Within PBE, Ge3W5 (I4/mcm) is found to have a volume of 15.4 Å³ per atom. Within r2SCAN, Ca2NSbSr (P4/mmm) is found to have a bulk modulus of 58 GPa. ClFO3Si2 (P1) was studied in r2SCAN+rVV10, where its volume equals 18.6 Å³ per atom. Within r2SCAN, CdSiYb (P63/mmc) is found to have a density of 7.95 g/cm³, a cohesive energy of 3.01 eV/atom and a states at Fermi level of 0.409 per eV per atom. GaO6TaTi (P42nm) was studied in HSE06, where its magnetic moment equals 0.00 μB per atom. AsMnNi (P-62m) was studied in PBE, where its volume equals 13.3 Å³ per atom. BiFeO5Si (C2/c) was studied in r2SCAN, where its magnetic moment equals 0.00 μB per atom. AlGe3MoRe (P4/nmm) was studied in PBE, where its density equals 9.73 g/cm³, its energy above competing phases equals 26 meV/atom, its cohesive energy equals 4.95 eV/atom and its states at Fermi level equals 0.15 per eV per atom. Within HSE06, Ca4MgO5 (R-3m) is found to have a computed least direct gap of 5.98 eV, a density of 3.41 g/cm³ and an energy above competing phases of 58 meV/atom. Within PBE, Eu3O5Si (I4/mcm) is found to have a magnetic moment of 2.33 μB per atom. Measurements on Eu3O5Si (P4/ncc) find a saturation moment per atom of 2.23 μB (0 K). Within r2SCAN+rVV10, Br5CdCs3 (I4/mcm) is found to have a bulk modulus of 14 GPa. Within r2SCAN, BaH6RuZn (Fdd2) (spin polarization neglected) is found to have a density of 5.03 g/cm³ and a cohesive energy of 2.98 eV/atom.